With HISS, we obtain for a (10-10)-oriented trigonal Y2ZrZn3 surface in P-3m1 (16.8 Å film) a computed bandgap of 0.0 eV.
Calculations on CsI2Br in Pnma with HISS+SOC yield a computed bandgap of 3.2 eV.